Simulation summary

hybrid DFT (HSE06) gives a platinum dopant on a silicon site in 3C-silicon carbide (3C polytype, charge -1, spin 3/2, about Td symmetry, nucleus: Si with 4 C at 1.87 to 1.89 Å, 6.17 Å from the atom with the most spin, mean of 12 alike) (remark: the isotropic part lacks core polarization) a ²⁹Si principal hyperfine coupling constant (smallest in magnitude) of -0.31 MHz, an intermediate-magnitude principal value of the ²⁹Si hyperfine tensor of -0.35 MHz and a ²⁹Si principal hyperfine coupling constant of largest magnitude of -1.08 MHz.